Computed values

Hf(N(CH3)2)2(NH3)Cp adsorbed on Hf/N-terminated HfN(100) | rev-vdW-DF2 (remark: the program warned about an electronic state) | length of the longest Hf-C bond within the adsorbed species 2.67 Å | longest C–C bond in the adsorbed species 1.53 Å